{"compound": "Cd4HgSSe3Te", "space_group": "Pm", "method": "DFT (PBEsol)", "energy of mixing from Cd4HgS2Se3 and Cd4HgTe2Se3 in the R3m structure [meV/atom]": 0.644}